DFT results

HSE06 gives interstitial H in amorphous Ga-Zn oxide (Ga:Zn = 1:2) (Fermi level at the conduction band minimum, against ½H2) (remark: a learned potential made the glass; the activation energy is too high, to judge by measurements) a standard deviation over samples of the lowest formation energy plus long-range migration barrier (charge +1) of 0.11 eV.

DD-PBE0 gives interstitial H in amorphous In-Ga-Zn oxide (In:Ga:Zn = 2:3:1) (Fermi level at the conduction band minimum, against ½H2) (remark: a learned potential made the glass; the activation energy is too high, to judge by measurements) a standard deviation over samples of the lowest formation energy plus long-range migration barrier (charge +1) of 0.12 eV.